Computed values

orthorhombic Mg5Ga3 (space group Cmmm) by DFT (r2SCAN) -> width of hyperbolic range 0.00 eV, mean interband ε2 from 800 to 2500 nm 65
tetragonal WIr8 (space group I4/mmm) by DFT (r2SCAN) -> width of hyperbolic range 0.00 eV, mean interband ε2 from 800 to 2500 nm 82
tetragonal Y2IrPt3Ga4 (space group P-4m2) by DFT (r2SCAN) -> width of hyperbolic range 0.00 eV, mean interband ε2 from 800 to 2500 nm 37
orthorhombic YRuCu (space group Cmcm) by DFT (r2SCAN) -> width of hyperbolic range 0.00 eV, mean interband ε2 from 800 to 2500 nm 36
monoclinic Pd3Pt2In4 (space group C2/m) by DFT (r2SCAN) -> width of hyperbolic range 0.00 eV, mean interband ε2 from 800 to 2500 nm 25
trigonal SrLa2Ru (space group P-3m1) by DFT (r2SCAN) -> width of hyperbolic range 0.00 eV, mean interband ε2 from 800 to 2500 nm 27
Sc2GaC (space group P63/mmc) by DFT (r2SCAN) -> width of hyperbolic range 0.41 eV, mean interband ε2 from 800 to 2500 nm 19
tetragonal La2Rh4CuSn3 (space group P-4m2) by DFT (r2SCAN) -> width of hyperbolic range 0.00 eV, mean interband ε2 from 800 to 2500 nm 36
monoclinic Ag6Zn5 (space group C2/m) by DFT (r2SCAN) -> width of hyperbolic range 0.00 eV, mean interband ε2 from 800 to 2500 nm 41
monoclinic Zr3C2O (space group C2/m) by DFT (r2SCAN) -> width of hyperbolic range 0.00 eV, mean interband ε2 from 800 to 2500 nm 27
tetragonal Ba4Bi2N (space group I4/mmm) by r2SCAN+rVV10 -> width of hyperbolic range 0.16 eV, mean interband ε2 from 800 to 2500 nm 2.4
BaPdIn2Sn (space group I4mm) by DFT (r2SCAN) -> width of hyperbolic range 0.00 eV, mean interband ε2 from 800 to 2500 nm 19
monoclinic Ca3Ni4Sn2 (space group C2/m) by DFT (r2SCAN) -> width of hyperbolic range 0.00 eV, mean interband ε2 from 800 to 2500 nm 26
Ni8GeP2 (space group Immm) by DFT (r2SCAN) -> width of hyperbolic range 0.00 eV, mean interband ε2 from 800 to 2500 nm 48
tetragonal CaMgSn6 (space group P4/mmm) by DFT (r2SCAN) -> width of hyperbolic range 0.00 eV, mean interband ε2 from 800 to 2500 nm 105
tetragonal Ca2Rh3IrAs4 (space group P-4m2) by DFT (r2SCAN) -> width of hyperbolic range 0.00 eV, mean interband ε2 from 800 to 2500 nm 34
monoclinic Mg2IrGe2 (space group C2/m) by DFT (r2SCAN) -> width of hyperbolic range 0.00 eV, mean interband ε2 from 800 to 2500 nm 29
tetragonal CoCu2Al3 (space group P4/mmm) by DFT (r2SCAN) -> width of hyperbolic range 0.00 eV, mean interband ε2 from 800 to 2500 nm 19
orthorhombic Sc2Zn2Al (space group Immm) by DFT (r2SCAN) -> width of hyperbolic range 0.00 eV, mean interband ε2 from 800 to 2500 nm 40
La5Te5S (space group C2/m) by r2SCAN+rVV10 -> width of hyperbolic range 0.00 eV, mean interband ε2 from 800 to 2500 nm 7.1
tetragonal La2AgZn4In3 (space group P-4m2) by DFT (r2SCAN) -> width of hyperbolic range 0.00 eV, mean interband ε2 from 800 to 2500 nm 31
tetragonal Ca2RhIr3Si4 (space group P-4m2) by DFT (r2SCAN) -> width of hyperbolic range 0.00 eV, mean interband ε2 from 800 to 2500 nm 41
orthorhombic ZrWMo14 (space group Cmmm) by DFT (r2SCAN) -> width of hyperbolic range 0.00 eV, mean interband ε2 from 800 to 2500 nm 31
Ba2IrAu3Sn4 (space group P-4m2) by DFT (r2SCAN) -> width of hyperbolic range 0.00 eV, mean interband ε2 from 800 to 2500 nm 30